Computed values

crystal	system	method	remark	Zn 2p3/2 binding energy shift relative to the substrate peak [eV]	Zn 2p3/2 CLS in the initial-state approximation, relative to the substrate peak [eV]	final-state component of the Zn 2p3/2 CLS (referenced to the substrate line) [eV]
bare wurtzite ZnO(10-10)	surface Zn atom (bonded to 3 O, and to N of the adsorbate; 0.1 Å below the adsorbate-free surface's top heavy atom; one of 2 alike) beside the adsorbed product of the step Sn(NMe2)4 → Sn(NMe2)3* + NMe2*, coverage 0.75 per nm²	r²SCAN ΔSCF on r²SCAN+rVV10 geometries	its lab check passed, but had no case like this; the product may have lower forms	0.56	0.61	-0.05